DFT results

Ru4H3BC12O12 [Cm]
functional: r²SCAN+rVV10
conduction-band density-of-states effective mass: 10 m₀
NC (300 K): 8e+20 cm⁻³
E_CB2 − E_CB1: 0.13 eV
effective hole mass: 47 m₀
mh* (DOS): 18 m₀
effective density of states for holes at room temperature: 2e+21 cm⁻³

Ag2Zn2Ga [#15]
functional: r²SCAN
absorption cross section per unit volume of a small sphere in water from 400 to 700 nm: 9.6 μm²/μm³
absorption cross section per unit volume of a small sphere in water from 700 to 1350 nm: 3.6 μm²/μm³